Calculated properties

amorphous As2Se3, reaction Se-Se + HCl → Se-Cl + H-Se of one molecule with one Se-Se bond, at one 2.35 Å bond picked for a low transition state and for a low product, with the attacked Se bonded to 1 Se and 1 As, and the leaving Se to 1 Se and 1 As at an angle of 92° to the bond, with the molecule beside it, before it reacts
functional: r²SCAN+rVV10
remark: a learned potential made the glass
net Bader charge of the selenium atom under attack: -0.17 e
QTAIM charge of the leaving Se atom: -0.20 e
Bader charge of the chlorine from the molecule: -0.41 e
net Bader charge on the transferring H: 0.31 e